Calculated properties

formula  space group  case  method  remark  result  experiment
Ag4Ga5Zn2(100) surface  C2/m  9.5 Å film  DFT-HSE06  -  electronic density of states near the Fermi level (within about 0.2 eV) 0.265 states/eV per atom  -
Nb4Si4BiSb3  I4mm  -  DFT-PBEsol  -  electronic density of states near the Fermi level (within about 0.4 eV) 0.236 states/eV per atom; formation energy referenced to the P4/nmm phases of NbSiSb and NbSiBi 6.573 meV per atom  -
Cd4Hg3SeTe6  P1  antimony atom occupying a tellurium lattice site (Sb_{Te}) (site 3 of 6), 1 in 12  DFT-r2SCAN  -  theoretical widest DOS gap near the Fermi level E_F 0.223 eV; theoretical HOMO-LUMO gap 0.000 eV  -
LiNaS4Ta2  P-3m1  neutral lithium vacancy (V_{Li}), 72-atom cell, from the pure elements  DFT-r2SCAN  -  E_form 1.53 eV  -
Y3CBi  P63/mmc  (10-10) surface, 5.8 Å film  DFT-r2SCAN  -  vacuum work function 3.49 eV  -
As2Hf4PSb  P-6m2  lead atom occupying an antimony lattice site (Pb_{Sb}), 1 in 4  PET-OMat-S (machine-learned potential)  -  substitution energy E_sub 1.16 eV  -
AuCu4(110) surface  I4/mmm  3.8 Å film  OFR2  doubtful: it includes the strain energy of another functional's geometry  surface energy γ 1.50 J/m²  Cu0.8Au0.2 (alloy): mean surface energy 1.16 J/m² (1123 K)
C6NbTa2V3  P4mm  neutral tantalum vacancy (Vac_{Ta}) (site 2 of 2), 48-atom cell, from the pure elements  PET-MAD-S 1.6 (machine-learned potential)  -  E_form 4.71 eV  -
Mo4Nb2W(100) surface  Fmm2  4.7 Å film  DFT-HSE06  -  vacuum work function 3.81 eV  -
HfNb2VC4  I4/mmm  (100) surface, 11.1 Å film  DFT-r2SCAN  -  surface energy γ 1.54 J/m²  -
Co3Pt5  P4/mmm  (110) surface, 5.7 Å film  DFT-r2SCAN  -  electronic density of states near the Fermi level (within about 0.2 eV) 0.862 states/eV per atom; electron spin polarization in an energy window around E_F -47.28 %; maximum site-projected spin moment 2.306 μ_B  -
ZnIn2GeO6  R3  Mg substituting for In (site 1 of 2), 1 in 8  DFT (LDA)  doubtful  net spin magnetisation per cell 0.432 μ_B; maximum site-projected spin moment 0.025 μ_B  -
Al3As2GaN2  P3m1  neutral arsenic-on-gallium antisite (As_{Ga}), 32-atom cell  DFT-r2SCAN  -  maximum change in position of a host atom 0.188 Å  -
Ge2SSeSn2Te2  Pm  -  DFT-HSE06  doubtful: the k-points may have missed a band edge, or a crossing of bands  theoretical E_g 0.37 eV  -
MoSi2O6  C2/c  (001) surface, 4.9 Å film  vdW-DF-cx  doubtful: it includes the strain energy of another functional's geometry  surface energy γ 2.15 J/m²  -
BaCa3Pd  I4mm  cobalt atom occupying a palladium lattice site (Co_{Pd}), 1 in 5  DFT-PBEsol  -  substitution energy E_sub 2.07 eV  -
UNiO4  Imma  neutral O vacancy (next to 2 Ni and 1 U), 24-atom cell, from the pure elements  TM  doubtful: it includes the strain energy of another functional's geometry  E_form 3.84 eV  -
Ga2Ir2LaSr(11-20) surface  P-3m1  8.6 Å film  DFT (LDA)  -  electronic density of states near the Fermi level (within about 0.2 eV) 0.588 states/eV per atom  -
AlIn3N4  Pmn21  neutral indium-on-aluminum antisite (In_{Al}), 32-atom cell, from the pure elements  DFT (LDA)  doubtful: it includes the strain energy of another functional's geometry  E_form 2.48 eV  -
Al3As5Ga2  C2  neutral aluminum vacancy (V_{Al}) (site 1 of 2), 40-atom cell, from the pure elements  MACE-MPA-0 (machine-learned potential)  -  E_form 2.94 eV  -
HfSeTe  P-3m1  nanosheet, 2 layers  rev-vdW-DF2  -  electronic density of states near the Fermi level (within about 0.2 eV) 0.224 states/eV per atom  -
CuLaPdZn  R3m  aluminum atom occupying a zinc lattice site (Al_{Zn}), 1 in 8  DFT-PBEsol  -  substitution energy E_sub -0.44 eV  -
HfIr2Mg(110) surface  P4/mmm  9.1 Å film  DFT-r2SCAN  -  theoretical E_g 0.00 eV  -
In3Pd12Pt  P4/mmm  neutral indium vacancy (V_{In}) (site 2 of 2), 32-atom cell  r2SCAN+D3(BJ)-ATM+SOC  -  electronic density of states near the Fermi level (within about 0.4 eV) 0.980 states/eV per atom  -